## HfZr₂Sn [P4/mmm]
r2SCAN results
average imaginary part of the interband relative permittivity (800–2500 nm): 45

## TlLaSnCl₆ [P3̄1c]
r²SCAN+rVV10 results
average QTAIM atomic volume of Tl: 33.2 Å^3
average QTAIM atomic volume of La: 21.1 Å^3
average QTAIM atomic volume of Sn: 22.3 Å^3
average QTAIM atomic volume of Cl: 36.0 Å^3

## VW₂ [I4/mmm]
r2SCAN results
Im ε_inter at ħω = 3 eV: 23
Im ε_inter at ħω = 5 eV: 22

## Li₄Hg₄In₃ [P2/m]
r2SCAN results
CIELAB lightness: 89
a*: 0.00
CIELAB b*: 0.00
CIELAB chroma: 0.00